DFT results

According to a collision-limit estimate on CCSD(T)//PBE0-D3(BJ), the gas-phase reaction ZrEtCl3 → ZrCl3 + Et (remark: not checked against measurements) has an upper bound on log10(k∞/s⁻¹) at 200 °C of -11.5, an upper bound on log10(k∞/s⁻¹) at 300 °C of -6.2 and an upper bound on log10(k∞/s⁻¹) at 400 °C of -2.5.